an intermediate of the gas-phase ligand exchange InCl3 + BH3 → InHCl2 + BH2Cl, singlet, with both the old and the new bonds by ωB97X-D3(BJ) → r(B–Cl) for the bond made in the reaction 2.01 Å, Mayer bond order of the B–Cl bond formed in the reaction 0.73
the transition state of the gas-phase silylation Al(CH3CH(CH3)O)(CH3)2 + SiH4 → Al(SiH3)(CH3)2 + CH3CH(CH3)OH, singlet path by ωB97X-D3(BJ) → incipient H–O bond distance 1.24 Å, Mayer bond order of the incipient H···O bond 0.39
cobalt (Co) (P6_3/mmc, no. 194), H atoms randomly occupying interstitial sites, 3.1 for every 100 sites of the host lattice, starting from ferromagnetic order by DFT (PBEsol) → r.m.s. atomic displacement √⟨u²⟩ relative to the lattice sites 0.02 Å, largest principal strain against the perfect crystal at equal volume (in any cell, uncertain by up to 2 points) 0.1 %, mean number of cobalt neighbours around an interstitial 6
β-Si3N4(0001) with 6.0 NH2 and 6.0 NH per nm², band of the rock of CH2 bonded to C and N (mixed with the rock of CH3 bonded to C; the higher in wavenumber of 2 such; one mode per cell) at the reacting site after the step N-H* + Hf(NEtMe)4 → N-Hf(NEtMe)3* + HNEtMe, 1.5 nm² cell by rev-vdW-DF2 (remark: not checked against measurements; the product may have lower forms) → I_IR per cell (E ⊥ surface) 0.0 km/mol